Q: What does DFT-r2SCAN give for cleavage through a sheet of Re on Mo sites in the (001) plane of MoSi2 in I4/mmm (C11b structure, 2.44 Re per nm² or 1 per 4 primitive cells of the plane, neutral cell, cut between atomic planes 1.33 Å apart, with Si outermost on both sides)?
A: The rigid separation energy (at a rigid opening of 0.25 Å) is 0.408 J/m², the rigid separation energy (at a rigid opening of 0.45 Å) is 1.056 J/m², the rigid separation energy (at a rigid opening of 0.57 Å) is 1.487 J/m², the rigid separation energy (at a rigid opening of 0.65 Å) is 1.776 J/m², the rigid separation energy (at a rigid opening of 0.9 Å) is 2.631 J/m² and the rigid separation energy (at a rigid opening of 1.4 Å) is 3.876 J/m².

Task: estimate the PBE0-D3(BJ)/SMD//B3LYP-D4 result for Si–O bond cleavage in the low-k organosilicate cluster model Si(CH$_{3}$)$_{2}$(OH)–OSi(OH)$_{3}$ by OH⁻ with N(CH$_{3}$)$_{4}$⁺ in aqueous solution (associative mechanism, 3 additional explicit waters, preformed etchant complex at 1 mol/L) (remark: this method missed its lab check).
Answer: Gibbs energy of the reactant complex relative to the separated reactants (25 °C) -37.5 kJ/mol, Gibbs energy of the first transition state relative to the separated reactants (Si-O forms and H transfer, 25 °C) 45.1 kJ/mol, Gibbs energy of the intermediate relative to the separated reactants (adduct, 25 °C) 33.3 kJ/mol, Gibbs energy of the second transition state relative to the separated reactants (Si-O breaks, 25 °C) 54.5 kJ/mol and Gibbs energy of the product complex relative to the separated reactants (25 °C) -17.6 kJ/mol

Q: What does DFT-r2SCAN give for a regular Si-O bond near the interface of nitrided SiO2 on Si0.75Ge0.25(110) strained to Si (0.0 Å into the amorphous SiO2 from interface 1, total charge 0, reaction: among the atoms of Si-O + H2, a step that breaks H-H and forms Si-H and O-H) (remark: one path at one site in one model; a more direct path may be much lower; not checked against measurements)?
A: The energy of the transition state relative to the neutral site alone and H2 in the gas is 2.27 eV.

Task: estimate the DFT-PBEsol result for the band of the symmetric N-H stretch of NH2 bonded to two Ru (one mode per cell) at the reacting site before the step NH2* → NH* + H* (earlier: NH2 is adsorbed alone) on bare Ru(0001) (1.0 nm² cell) (remark: not checked against measurements).
Answer: infrared intensity (per cell, field normal to the surface) 1.9 km/mol

Task: estimate the CCSD(T) with measured sublimation enthalpies result for the reaction Ni(acac)2(g) + 6 Zn(C2H5)2(g) → Ni(s) + 6 Zn(g) + 15 C2H4(g) + 4 CO(g) + 7 H2(g) (acac: acetylacetonate).
Answer: reaction enthalpy at 298 K 17.60 eV

Q: What does rev-vdW-DF2 give for the Ru(CO)$_{4}$ adsorbate on the aluminum-terminated (100) face of RuAl already covered by 14.9 additional aluminum atoms per square nanometer (slab area 1.07 × 10⁻¹⁴ cm² per cell) (remark: this method missed its lab check on clean surfaces; the layer is metastable)?
A: The adsorption energy (negative if bound) is -3.19 eV.

Task: estimate the RPBE ΔSCF on r2SCAN+rVV10 geometries result for an N atom (in C6H18N3Sn; bonded to 2 C and Sn; one of 2 alike) of reacted Sn(NMe2)4 (split into C6H18N3Sn (on Cu) and C2H6N (on Cu)) on clean Cu(111) (at a coverage of 0.67/nm²) (remark: not checked against measurements; other products may be lower).
Answer: core-level N 1s binding-energy shift (relative to N bonded to 2 C and Sn in gaseous Sn(NMe2)4, after adding the adsorbate-free surface's work function) -1.19 eV

Task: estimate the DFT-r2SCAN result for zinc blende BeO doped with 25% Mg on the cation sites (fully relaxed, single Be$_{36}$Mg$_{12}$O$_{48}$ SQS) (remark: the same calculation in HSE06 missed its lab check).
Answer: calculated band gap (counting any defect levels) 6.4 eV

Q: What does HSE06 on r2SCAN geometries give for an O atom (bonded to 3 Ga; 2.74 Å from the defect) at an O vacancy holding two H (charge 0; as two H on metals; the missing O was bonded to 3 Ga; nearest metals Ga at 1.8 Å, Ga at 2.1 Å, Ga at 2.2 Å, Ga at 3.1 Å and Zn at 3.4 Å) in amorphous gallium-zinc oxide (5:1 Ga:Zn) (remark: such values missed their lab check; a learned potential made the glass)?
A: The quadrupole coupling C_Q of ¹⁷O is 5.36 MHz.

Task: estimate the LDA + Kubo-Greenwood on PBEsol geometries result for atomic site-swapping disorder in Ni$_{3}$Al in No. 221 (order parameter η = 0.00 (η = 1 ordered, η = 0 random), parallel initial spins, ions fixed at their sites, isotropic average over directions) (remark: not checked against measurements; any ferromagnetism of this host is weak, and may not be real).
Answer: residual resistivity of one spin channel alone (spin parallel to the starting moments) 98 μΩ cm and residual resistivity of one spin channel alone (spin antiparallel to the starting moments) 100 μΩ cm

Q: What does DFT (LDA) give for a bilayer of MoSiGeN4 (N-Si-N-Mo-N-Ge-N from the bottom) on MoSiGeN4 (N-Ge-N-Mo-N-Si-N from the bottom) in AbBcBbA BaAcAaB stacking (site order: bottom to top, uppercase = anion) (remark: not checked against measurements)?
A: The valence band maximum relative to the vacuum above is -5.853 eV and the conduction band minimum relative to the vacuum above is -4.557 eV.

Q: What does DFT-r2SCAN give for an extra Nb atom in amorphous Ru50Ti50 (relaxed from the largest voids, mean over sites) (remark: a learned potential made the glass)?
A: The Bader charge of Nb (at the easiest hop's saddle) is 0.70 e, the Bader volume of Nb (at the easiest hop's saddle) is 16.0 Å³, the magnetic moment of Nb (at the easiest hop's saddle) is 0 μB and the distance from Nb to its nearest atom (at the easiest hop's saddle) is 2.46 Å.

Q: What does r2SCAN molecular dynamics give for a struck B lattice atom in BN (hexagonal BN structure, atom with 3 N neighbours, 192 atoms at 0 K, lattice from r2SCAN+rVV10, recoil direction [0.82 0.18 -1 0.92] (69° from a bond), passing 0.7 Å from the B atom 4.3 Å along the path, one run with a 35.7 eV recoil)?
A: The distance of the struck atom from its site (at 23.22 fs) is 3.75 Å, the distance of the struck atom from its site (at 35.12 fs) is 4.15 Å, the distance of the struck atom from its site (at 51.38 fs) is 4.75 Å, the distance of the struck atom from its site (at 76.3 fs) is 5.33 Å, the distance of the struck atom from its site (at 115.1 fs) is 5.85 Å and the distance of the struck atom from its site (at 173.04 fs) is 5.78 Å.

Q: What does r2SCAN+rVV10 give for polar orthorhombic (Pca21) HfO$_{2}$ with La on 12.5% of the cation sites and compensating vacancies on 3.12% of the O sites ((001) film, -2% biaxial strain, Hf$_{28}$La$_{4}$O$_{62}$ SQS cell, homogeneous polarization switching via Pbcm with O crossing the cation planes) (remark: the polar phase is strongly distorted)?
A: The volume per cation site (at the transition state) is 33.73 Å³ and the calculated band gap (at the transition state) is 3.4 eV.

Q: What does HSE06 on r2SCAN geometries give for an O atom (bonded to 1 Ga and 3 Zn; 3.77 Å from the defect) at an O vacancy (charge 0; the missing O was bonded to 4 Zn; nearest metals Zn at 1.6 Å, Zn at 1.7 Å, Zn at 1.9 Å, Zn at 2.4 Å and Zn at 3.1 Å) in amorphous Ga-Zn oxide (Ga:Zn = 1:5) (remark: such values missed their lab check; a learned potential made the glass)?
A: The quadrupole coupling C_Q of ¹⁷O is -2.93 MHz.

Q: What does LAK on r2SCAN geometries give for a Zn atom (bonded to 4 O; 2.19 Å from the defect) at an O vacancy (charge +2; the missing O was bonded to 1 In and 3 Zn; nearest metals Zn at 2.2 Å, Zn at 2.2 Å, Zn at 2.3 Å, In at 2.4 Å and Zn at 3.0 Å) in amorphous oxide with a metal composition of In:Ga:Zn = 1:3:6 (remark: such values missed their lab check; a learned potential made the glass; includes a lasting rearrangement of the glass)?
A: The quadrupole coupling C_Q of ⁶⁷Zn is 21.0 MHz.